{"compound": "Ba2AgO3", "space_group": "Immm", "method": "MACE-MPA-0 (machine-learned potential)", "formation energy [eV/atom]": -1.94}
{"compound": "Ge2O3", "system": "two-dimensional structure", "method": "LDA", "electron affinity [eV]": 2.36}